DFT results

According to PBEsol, a (001) slab of VPd (about 12 Å thick, with Ag for the outermost Pd) has an average nearest-neighbor distance of 2.601 Å, a thickness d from the bottommost to the topmost atom of 10.64 Å and a substituent–host NN distance in the slab of 2.772 Å.
At the HSE06 level, the (110) surface plane of MgGeN₂ (magnesium germanium nitride) (I4̄2d, tetragonal) (10.0 Å film) shows an average nearest-neighbor distance of 1.875 Å, a separation of the film's two opposite outermost atomic planes of 8.559 Å and a shortest nearest-neighbor distance of 1.730 Å.
Experiment gives Ni3Al (Pm-3m) a band gap of 0 eV (Cu3Au type, a metal, no gap). According to HSEsol, gamma′-trinickel aluminide (Pm3̄m, cubic) has a calculated band gap Eg of 0.0 eV.
At the PET-MAD-S 1.6 (machine-learned potential) level, V8Mo (I4/mmm) shows an E_f of 0.0 eV/atom.
At the AM05 level, Sn on the Al site (next to 1 C and 3 N) in Al₈C₃N₄ (R3̄m, rhombohedral) (1 in 24) (remark: doubtful: it includes the strain energy of another functional's geometry) shows a ΔE_sub of 2.5 eV.
At the r²SCAN+rVV10 level, a neutral Cu interstitial defect in MnS₂O₆F₂ (manganese(II) fluorosulfate) (P3̄, trigonal) (33-atom cell) (remark: doubtful) shows a cell spin magnetic moment of 16 μB.
According to HSE06, the (100) surface plane of ZrNi₂Si₂ (P4/nmm, tetragonal) (3.8 Å film) has a calculated band gap Eg of 0.0 eV.
According to r2SCAN, Ru₂RhCo₂Al₅ (Pm, monoclinic) has a density ρ of 7.404 g/cm^3, an average nearest-neighbor distance of 2.499 Å, a unit cell dimension a of 6.506 Å, a b-axis lattice constant of 2.948 Å, a c-axis lattice parameter of 6.524 Å and a β (conventional cell) of 90.19 deg.